Crystal & Space group & Theory & Bulk elastic modulus [GPa] \\
\hline
CoC4H2O4·3H2O & P-1 & r2SCAN+U+rVV10 & 36 \\